Calculated properties

Crystal & Symmetry & Case & Method & Remark & Result \\
\hline
Au2 Ni1 Sc3 & P4/mmm & - & MGGAC & - & calculated bandgap energy 0.0 eV \\
Mg1 S4 Si1 Tl2 & I-42m & - & DFT-PBEsol & - & mean atomic volume 23 Å³ per atom \\
ordered CaTe$_{0.2}$Se$_{0.8}$ & Immm & under 1.5 GPa & TPSSh & - & calculated direct band gap 2.537 eV \\
Al1 Ru4 Ti3 & R-3m & - & SCAN & - & mean density of states in a window of roughly ±0.2 eV centred on E$_{F}$ 0.527 states/eV per atom \\
Cl6 K2 Rb1 Sc1 & R-3 & ε_[11-20] = +1%, uniaxial & DD-PBE0 & - & calculated direct band gap 8.233 eV \\
Al1 Cu1 Pt2 & P4/mmm & - & HISS & - & mean density of states in a window of roughly ±0.4 eV centred on E$_{F}$ 0.166 states/eV per atom \\
In1 Pt1 Rh1 Sc1 & F-43m & - & DFT (LDA) & - & heat of formation -0.9 eV per atom \\
MgSiPAs & I212121 & - & DFT-PBEsol & without LO-TO splitting & highest Γ-point phonon frequency 464 1/cm \\